[HSE06] PbS₂Sn [P2₁/m, monoclinic], 2D sheet, 1L nanosheet: calculated band-gap energy = 2.10 eV; vs measured: bulk PbS2Sn (Pnma): optical gap = 1.05 eV